First-principles data

DFT-PBEsol gives a neutral oxygen monovacancy (site 2 of 4) in HfSn3O8 [Pmmm, no. 47] (24-atom cell, from the pure elements) a formation enthalpy of 4.22 eV.
MACE-MPA-0 (machine-learned potential) gives a neutral As-on-In antisite (site 2 of 2) in In4GaAs5 [Cm] (30-atom cell, from the pure elements) a formation enthalpy of 1.42 eV.
PET-MAD-S 1.6 (machine-learned potential) predicts that a neutral Ti vacancy (next to 6 N) in Ti2HfCN2 [P3m1] (under +2.4% of biaxial strain in the (0001) plane, 24-atom cell, from the pure elements) has a formation enthalpy of 4.24 eV.
DFT (r2SCAN) gives a neutral nickel monovacancy (site 2 of 2) in D0a NbNi3 (32-atom cell, Ni-rich) (remark: doubtful: it includes the strain energy of another functional's geometry) a formation enthalpy of 1.79 eV.
PW91 gives a neutral W vacancy (site 2 of 2) in W3MoSi8 [Cmmm] (36-atom cell, from the pure elements) (remark: doubtful: it includes the strain energy of another functional's geometry) a formation enthalpy of 2.94 eV.
DFT-PBEsol predicts that a neutral cobalt monovacancy in Fe6CoPt [P4/mmm, no. 123] (32-atom cell, from the pure elements) has a formation enthalpy of 1.88 eV.
DFT-PBEsol gives a neutral Te interstitial in SnGeTe2 [Pm] (24-atom cell, from the pure elements) a formation enthalpy of 2.41 eV.
PET-OMat-S (machine-learned potential) gives a neutral nitrogen monovacancy in ordered Zr0.5Ti0.5N [P3m1, no. 156] (36-atom cell, from the pure elements) a formation enthalpy of 3.08 eV.